Simulation summary

r²SCAN predicts that potassium hexahydridosilicate (112̄0) (space group P3̄m1) (10.6 Å slab) has a calculated direct band gap of 2.050 eV.
r²SCAN+D3(BJ) predicts that Na3GaH6 (space group Fm-3m) has a volume per atom of 11 Å³ per atom.
HSE12 gives B₂NP (110) (space group Pmc2₁) (10.0 Å slab) an E_vac − E_VBM of 5.8 eV.
HSE06 predicts that a neutral Se interstitial in Sn3Ge3Se5Te (space group P3m1) (36-atom cell) has a calculated energy of the lowest unoccupied state relative to the highest occupied state of 0.070 eV.
r²SCAN-L gives a selenium substitutional on boron (9-fold site) in Nb₃B₄ (space group C2/m) (1/20 substitution) a density of states within about 0.4 eV of the Fermi energy of 0.348 states/eV per atom.
rVV10 predicts that a two-dimensional (2D) nanosheet of SbSeCl (space group P3m1) (2-layer) has a calculated electronic band gap of 0.6 eV.
HSE06 gives KSeO₄ (space group P1̄) an enthalpy of formation of -1.0 eV atom⁻¹.
HSE06 gives a thin film exposing the (101̄0) face of AgTl₂VCl₆ (~12 Å thick, indexed on the ordered crystal's axes, outermost Cl replaced by I) an E_vac − E_VBM of 6.4 eV.
HSE06 gives a sulfur substitutional on phosphorus in MgPt₅P (space group P4/mmm) (1/4 substitution) a density of states within about 0.4 eV of the Fermi energy of 0.271 states/eV per atom.
PET-OMAD-S (machine-learned potential) predicts that Al6PAs5 (space group Cm) (remark: without LO-TO splitting) has a highest phonon wavenumber at q = 0 (without LO–TO splitting) of 402 cm⁻¹.
r²SCAN+D3(BJ)-ATM predicts that TiPd₂Sn (100) (space group I4/mmm) (8.5 Å slab) has a work function Φ of 4.5 eV.
r²SCAN gives the neutral gallium self-interstitial in La₃CoGa₃Ge₂ (space group P31m) (simulation box of 27 atoms) a maximum change in position of a host atom of 1.315 Å.
mBEEF gives neutral oxygen at an interstitial site in AuSnSb₂ (space group I4̄2d) (simulation box of 32 atoms) a density of states within about 0.4 eV of the Fermi energy of 0.407 states/eV per atom.
PBEsol+DMFT predicts that Co₂FeAl (space group Fm3̄m) has a largest persistent d-electron local moment in the paramagnet of 2.563 μB and a max. d-shell μ_inst of 2.776 μB.
r²SCAN predicts that Sc₂Ru₃Al (space group Cmmm) has a lattice parameter a of 4.359 Å, a b-axis lattice constant of 13.24 Å, a lattice parameter c of 3.174 Å, a D_calc of 7.617 g/cm³, a mean nearest-neighbour distance of 2.663 Å and a min. internuclear distance of 2.650 Å.
revPBE0 predicts that antimony sulfide bromide (space group C2/m) has a calculated maximum bandgap in the neighbourhood of the Fermi energy of 2.865 eV and a calculated energy of the lowest unoccupied state relative to the highest occupied state of 2.865 eV. In the lab, SbSBr (Pnma) shows an optical gap of 2.2 eV (approximate, light absorption).